ordered WSi1.5Ge0.5 [Amm2] by PBEsol (remark: doubtful: the cell and its end members may not have kept one structure) -> WSi2–WGe2 mixing energy (Cmcm endmembers as reference) 24.18 meV/atom